DFT results

Formula, Case, Theory, Remark, Result
"shorted FeCAP made of (001)-oriented Pca21 Hf0.5Zr0.5O2 and (111)-oriented, titanium-terminated TiN electrodes", "8 cation planes thick, ordered alloy, rock-salt TiN strained to fit the film, abrupt single-domain model, polarization counted from cubic fluorite, with Al in place of the metal of the electrode's first plane at its top interface, polarized away from the top interface, planes counted from the interface that the polarization points away from", r2SCAN+rVV10, not checked against measurements; the film became distorted at an interface, "polar cation–anion offset (out of plane, cation plane no. 2) 0.26 Å; polar cation–anion offset (out of plane, cation plane no. 3) 0.27 Å; polar cation–anion offset (out of plane, cation plane no. 4) 0.27 Å; polar cation–anion offset (out of plane, cation plane no. 5) 0.27 Å; polar cation–anion offset (out of plane, cation plane no. 6) 0.27 Å; polar cation–anion offset (out of plane, cation plane no. 7) 0.18 Å"
reaction Co(iPr-amd)2* → Co(CH3CH(CH3)NC(CH3)NC(CH3)CH3)(iPr-amd)* + H* on Co/Si-terminated CoSi(100) precovered with 20.5 Co per nm², "1.56 nm² cell, iPr-amd: N,N'-diisopropylacetamidinate", rev-vdW-DF2, -, C-H separation at the saddle point for the dissociating bond 1.49 Å; magnitude of the TS imaginary frequency with the slab atoms held fixed 864 cm-1; q_Bader(ads) at the TS -0.74 e; ΔZPE‡ (forward) -0.19 eV